First-principles data

[DFT-r2SCAN] Ge6 La5 (space group Cmmm), (110) surface, top layer Ge, then La, Ge and La: tensile surface stress averaged over directions = 1.8 N/m
[DFT-r2SCAN] Cu3 Si1 (space group Pm-3m), (110) surface, top layer a half layer of CuSi, then 2 Cu: tensile surface stress averaged over directions = 2.5 N/m
[DFT-r2SCAN] B3 Pt4 (space group C2/c), (110) surface, top layer B, then Pt and Pt: tensile surface stress averaged over directions = 2.7 N/m
[DFT-r2SCAN] In3 S3 Se1 (space group I-43m), (100) surface, top layer In3SeS2, then S: tensile surface stress averaged over directions = 0.7 N/m